PBE run on In2SeS, sheet (remark: doubtful) finished: electron affinity = 3.8 eV
PBE run on PtS2, sheet, +2% biaxial strain in its plane finished: electron affinity = 4.7 eV
PBEsol run on HfS2, sheet, +0.75% uniaxial strain in its plane, at right angles to a shortest lattice vector finished: electron affinity = 5.2 eV
HSE06 run on copper(II) fluoride (CuF₂), sheet finished: electron affinity = 5.0 eV
PBEsol run on CrWO₆, sheet, +1% biaxial strain in its plane (remark: doubtful) finished: electron affinity = 8.1 eV
PBE run on zirconium diselenide (ZrSe₂), sheet, +6% uniaxial strain in its plane, at right angles to a shortest lattice vector, other dimensions held finished: electron affinity = 5.1 eV
PBEsol run on HfSn3S8, sheet finished: electron affinity = 5.8 eV
HSE06 run on SnO, sheet finished: electron affinity = 2.5 eV
PBE run on InTeI, sheet, +1.5% uniaxial strain along a shortest lattice vector finished: electron affinity = 4.3 eV
HSE06@PBE run on PbSnS2, sheet, +1.5% biaxial strain in its plane (remark: doubtful) finished: electron affinity = 3.2 eV
SCAN run on SnZnS2, sheet (remark: doubtful) finished: electron affinity = 4.3 eV
LDA run on lead titanate (PbTiO₃), sheet (remark: doubtful) finished: electron affinity = 2.4 eV
r2SCAN run on In₆Se₅S, sheet, -2% uniaxial strain along a shortest lattice vector finished: electron affinity = 4.2 eV
PBEsol+U run on chromium sulfide bromide (CrSBr), sheet, -2.4% uniaxial strain in its plane, at right angles to a shortest lattice vector finished: electron affinity = 5.8 eV
PBEsol run on TiSn3S8, sheet finished: electron affinity = 6.0 eV
PBE run on MgSnO₂, sheet, +1.5% uniaxial strain along a shortest lattice vector (remark: doubtful) finished: electron affinity = 1.3 eV
PBE run on ZrSeS, sheet, on the lattice of SnSeS finished: electron affinity = 5.1 eV
PBE run on Zr2PtSe6, sheet finished: electron affinity = 4.8 eV
PW91 run on molybdenum ditelluride (MoTe₂), sheet, +6% biaxial strain in its plane finished: electron affinity = 4.6 eV
RPBE run on Ga₂SeS, sheet, -1% biaxial strain in its plane (remark: doubtful) finished: electron affinity = 3.8 eV
optB88-vdW run on Mo₂SeTe₃, sheet, +1% uniaxial strain in its plane, at right angles to a shortest lattice vector (remark: doubtful) finished: electron affinity = 3.9 eV
PBE run on SnSc2Se4, sheet (remark: doubtful) finished: electron affinity = 5.5 eV
HSE06 run on Zr₂S₃Se, sheet finished: electron affinity = 5.1 eV
PBE run on TiS2, sheet, on the lattice of TiSe2 finished: electron affinity = 5.7 eV